Computed values

Compound; Method; Energy difference ΔE with respect to the P6422 phase [meV per atom]
stishovite (silicon(IV) oxide); r²SCAN; 132.4